Simulation summary

a-HfO₂ (6.7 OH/nm²), reaction HfCl4 → HfCl4* (between the inhibitors) at a full inhibitor layer of pinacolborane (bound by HBpin + H* → BC6H12O2* + H2; 3.3 per nm²), less one molecule per cell,, 1.19 nm² cell | optB88-vdW//r2SCAN+rVV10 (remark: not checked against measurements; one patch of a glass that a learned potential made) | ΔE, separated reactants → adsorbed products: -1.79 eV